First-principles data

formula  space group  functional  result
cubic ScMgRuSb  F4̄3m, cubic  r2SCAN  density 6.94 g cm⁻³; decomposition energy (negative if stable) 245 meV atom⁻¹; cohesive energy (E_coh) 4.03 eV/atom
cubic Nb₆GaGe  Pm3̄, cubic  r2SCAN  density 8.49 g cm⁻³; decomposition energy (negative if stable) 51 meV atom⁻¹; cohesive energy (E_coh) 5.95 eV/atom; N(E_F) 1.47 per eV per atom
perovskite CaCoH₃  -  r2SCAN  density 3.87 g cm⁻³; decomposition energy (negative if stable) 2 meV atom⁻¹; cohesive energy (E_coh) 3.28 eV/atom
hexagonal Sc₂MgB₆  P6/mmm, hexagonal  r2SCAN  density 3.34 g cm⁻³; decomposition energy (negative if stable) -3 meV atom⁻¹; cohesive energy (E_coh) 5.88 eV/atom; N(E_F) 0.18 per eV per atom